rev-vdW-DF2 gives atomic O on the Ru/Si-terminated CsCl-type RuSi(110) surface (1.4 O atoms/nm², most stable site) (remark: this method missed its lab check on pure metals) an E_ads(O) vs. H2O(g) − H2(g) (exothermic if < 0) of -0.23 eV.
rev-vdW-DF2//r2SCAN+rVV10 predicts that an inhibitor layer of butylphosphonic acid (bound by BuPO3H2 + OH* → PC4H10O3* + H2O) on amorphous TiO2 film surface with an areal OH density of 4.1/nm² (cell footprint 1.46 nm²) (remark: r2SCAN+rVV10 missed its lab check on layers' densities and losses; one patch of a glass that a learned potential made) has a saturation packing density, limited by available sites or by a loss of over 1.1 eV in energy gain relative to the first molecule of 3.4 molecules per nm².